We ran HSE12s on the (010) surface of orthorhombic ZnSnN2 [Pna21] (10.1 Å film) and found that its calculated smallest direct gap is 1.590 eV.

We ran r2SCAN on NaKRbSb [F-43m, cubic] and found that its formation energy is -0.55 eV per atom.